We ran PBE0-D3(BJ)//ωB97X-D3(BJ) on the reactant complex of the gas-phase ligand exchange WCl5 + SiH2I2 → WCl4I + SiH2ClI (doublet) (remark: not checked against measurements; strong spin-orbit coupling is left out) and found that its relative enthalpy ΔH at 298 K (isolated reactants taken as zero) is -20.6 kJ mol⁻¹.

When the reactant complex of the gas-phase addition MoO2Cl2 + H2O → MoO(OH)2Cl2 (singlet) is calculated with r2SCAN-D4//ωB97X-D3(BJ) (remark: not checked against measurements), the relative enthalpy ΔH at 298 K (isolated reactants taken as zero) is -33.7 kJ mol⁻¹.

When the prereaction complex for the insertion RuCl2(CO)3(g) + SiH2(g) → Ru(SiH2Cl)Cl(CO)3(g) (spin multiplicity 1) is calculated with PW6B95-D3(BJ)//ωB97X-D3(BJ) (remark: not checked against measurements), the relative enthalpy ΔH at 298 K (isolated reactants taken as zero) is -228.6 kJ mol⁻¹.

We ran r2SCAN-D4//ωB97X-D3(BJ) on an intermediate of the gas-phase ligand exchange Cu(iPr-amd) + AlCl3 → CuCl + Al(iPr-amd)Cl2 (singlet, with both the old and the new bonds; iPr-amd: N,N'-diisopropylacetamidinate) (remark: not checked against measurements) and found that its relative enthalpy ΔH at 298 K (isolated reactants taken as zero) is -297.7 kJ mol⁻¹.

When the reactant complex of the gas-phase abstraction RhCl(PF3)2 + H → Rh(PF3)2 + HCl (doublet) is calculated with PBE0-D3(BJ)//ωB97X-D3(BJ) (remark: not checked against measurements), the relative enthalpy ΔH at 298 K (isolated reactants taken as zero) is -175.7 kJ mol⁻¹.

We ran r2SCAN-D4//ωB97X-D3(BJ) on the reactant complex of the gas-phase oxidative addition Ir(MeCp) + CH3CH2I → Ir(C2H5)(MeCp)I (triplet state) (remark: not checked against measurements; strong spin-orbit coupling is left out) and found that its relative enthalpy ΔH at 298 K (isolated reactants taken as zero) is -148.5 kJ mol⁻¹.

We ran PW6B95-D3(BJ)//ωB97X-D3(BJ) on the product complex of the gas-phase ligand exchange ScBr3 + AlCl3 → ScBr2Cl + AlBrCl2 (singlet) (remark: not checked against measurements) and found that its relative enthalpy ΔH at 298 K (isolated reactants taken as zero) is -160.2 kJ mol⁻¹.

When the product complex of the gas-phase silylation WH2Cp2 + SiH4 → WH2(SiH3)Cp + CpH (spin multiplicity 1) is calculated with PBE0-D3(BJ)//ωB97X-D3(BJ) (remark: not checked against measurements; strong spin-orbit coupling is left out), the relative enthalpy ΔH at 298 K (isolated reactants taken as zero) is -21.1 kJ mol⁻¹.

When the pre-reactive complex for the oxidative addition reaction Co(CH2CHCH2)(CO)2 + NH3 → CoH(CH2CHCH2)(NH2)(CO)2 in the gas phase (spin multiplicity 1) is calculated with PBE0-D3(BJ)//ωB97X-D3(BJ) (remark: not checked against measurements), the relative enthalpy ΔH at 298 K (isolated reactants taken as zero) is -36.5 kJ mol⁻¹.

When a reaction intermediate of ZnCl2 + Al(CH3)3 → Zn(CH3)Cl + Al(CH3)2Cl (ligand exchange, gas phase) (in the singlet state, with the new bonds and those yet to be cleaved) is calculated with r2SCAN-D4//ωB97X-D3(BJ) (remark: not checked against measurements), the relative enthalpy ΔH at 298 K (isolated reactants taken as zero) is -104.2 kJ mol⁻¹.

When the product complex of the gas-phase reaction Hf(MeCp)2(CH3)2 + HOSiH2OSiH2OH → Hf(OSiH2OSiH2OH)(MeCp)(CH3)2 + MeCpH (singlet; second reactant: a molecular model of a pair of neighbouring silanols; surface modeled: silica; MeCpH: 1-methylcyclopentadiene) is calculated with PW6B95-D3(BJ)//ωB97X-D3(BJ) (remark: not checked against measurements), the relative enthalpy ΔH at 298 K (isolated reactants taken as zero) is -53.3 kJ mol⁻¹.

When the pre-reactive complex for WCl5 + Si(OOH)(OSiH3)3 → W(OOSi(OSiH3)3)Cl4 + HCl (gas phase) (doublet; second reactant: a molecular model of a hydroperoxide; surface modeled: silica) is calculated with PBE0-D3(BJ)//ωB97X-D3(BJ) (remark: not checked against measurements; strong spin-orbit coupling is left out), the relative enthalpy ΔH at 298 K (isolated reactants taken as zero) is -81.4 kJ mol⁻¹.

We ran PW6B95-D3(BJ)//ωB97X-D3(BJ) on the reactant complex of the gas-phase protolysis MoO2Cl2 + (CH3)2NNH2 → MoO2(CH3N(CH3)NH)Cl + HCl (spin multiplicity 1) (remark: not checked against measurements) and found that its relative enthalpy ΔH at 298 K (isolated reactants taken as zero) is -84.1 kJ mol⁻¹.

We ran ωB97M-V//ωB97X-D3(BJ) on the product complex of the gas-phase ligand exchange Cu(iPr-amd) + SiH2Cl2 → CuCl + SiH2ClN(C(CH3)(NCH(CH3)2))(CH(CH3)2) (singlet; iPr-amd: N,N'-diisopropylacetamidinate) (remark: not checked against measurements) and found that its relative enthalpy ΔH at 298 K (isolated reactants taken as zero) is -207.5 kJ mol⁻¹.

We ran r2SCAN-D4//ωB97X-D3(BJ) on the association complex formed by GeCl4 and Al(C2H5)3 in the gas phase before they exchange ligands to yield GeCl3CH2CH3 and Al(C2H5)2Cl (spin multiplicity 1) (remark: not checked against measurements) and found that its relative enthalpy ΔH at 298 K (isolated reactants taken as zero) is -20.1 kJ mol⁻¹.

We ran PBE0-D3(BJ)//ωB97X-D3(BJ) (ωB97X-V for some structures) on the reactant complex of the gas-phase oxidative addition MoCp(CO)(NO) + CH3OH → MoH(CH3O)Cp(CO)(NO) (singlet) (remark: not checked against measurements) and found that its relative enthalpy ΔH at 298 K (isolated reactants taken as zero) is -103.1 kJ mol⁻¹.